Simulation summary

| crystal | space group | method | Sommerfeld coefficient γ in r2SCAN, with any correction for spin-orbit coupling [mJ/(mol K²)] |
|---|---|---|---|
| Nb$_2$ZrC$_3$ | Immm | r2SCAN with the coupling to phonons | 7.46 |